DFT results

According to vdW-DF2, ordered In₀.₇₅Al₀.₂₅Se (P3m1, trigonal) has an average electron effective mass of 0.10 mₑ.